CaIrRuGe2 (I-4m2) was studied in PBEsol+SOC, where its near-Fermi-level density of states (DOS, window half-width ≈ 0.2 eV) equals 0.498 states/eV per atom.

Within PBEsol, Ti2IrSi5 (C222) (on the lattice of Ti2IrAl5) is found to have a near-Fermi-level density of states (DOS, window half-width ≈ 0.2 eV) of 0.553 states/eV per atom.

Within LDA, LaMn2AlGaB (P4mm) is found to have a near-Fermi-level density of states (DOS, window half-width ≈ 0.2 eV) of 0.762 states/eV per atom, a spin polarisation near the Fermi level of -28.12 % and a largest single-site spin moment (m_max) of 1.069 μ_B.

SiP (P6_3mc) was studied in rev-vdW-DF2, where its near-Fermi-level density of states (DOS, window half-width ≈ 0.2 eV) equals 0.284 states/eV per atom, its avg. Fermi velocity vF equals 7.811 10⁵ m/s and its ΔE (vs. R-3m phase) equals 188.8 meV per atom.

Within GFN1-xTB (tight binding), Si5C (I-4m2) (external pressure of 5 GPa) is found to have a near-Fermi-level density of states (DOS, window half-width ≈ 0.2 eV) of 0.071 states/eV per atom.

Within WC, TaMoNiPt (Pmmm) is found to have a near-Fermi-level density of states (DOS, window half-width ≈ 0.2 eV) of 0.773 states/eV per atom and an avg. Fermi velocity vF of 3.693 10⁵ m/s.

Within rSCAN, C54-TiSi2 is found to have a near-Fermi-level density of states (DOS, window half-width ≈ 0.2 eV) of 0.348 states/eV per atom.

Ti5In (P-62m) was studied in HSE06, where its near-Fermi-level density of states (DOS, window half-width ≈ 0.2 eV) equals 0.559 states/eV per atom, its arithmetic mean of the Voigt and Reuss shear moduli equals 67.01 GPa, its isotropic Young's modulus in the Voigt–Reuss–Hill (VRH) scheme equals 170.5 GPa, its C11 equals 213.8 GPa, its C12 equals 89.07 GPa and its C13 equals 68.08 GPa.

Within LDA (VWN), MgIr2Sn2 (P-3m1) (biaxial ε∥ = -1.5%, (11-20) plane) is found to have a near-Fermi-level density of states (DOS, window half-width ≈ 0.2 eV) of 0.417 states/eV per atom.

Ir3Au (Cmmm) was studied in PBEsol, where its near-Fermi-level density of states (DOS, window half-width ≈ 0.2 eV) equals 1.421 states/eV per atom, its avg. Fermi velocity vF equals 3.522 10⁵ m/s, its isotropically averaged Drude plasma energy equals 7.087 eV and its orientation-averaged ρλ product equals 4.838 10⁻¹⁶ Ω m².

L21 MnRh2Al was studied in vdW-DF2, where its near-Fermi-level density of states (DOS, window half-width ≈ 0.2 eV) equals 0.663 states/eV per atom, its avg. Fermi velocity vF equals 2.133 10⁵ m/s, its spin polarisation near the Fermi level equals 76.41 % and its largest single-site spin moment (m_max) equals 3.415 μ_B.

Within PBEsol, YNiHgSn2 (I-4m2) is found to have a near-Fermi-level density of states (DOS, window half-width ≈ 0.2 eV) of 0.318 states/eV per atom.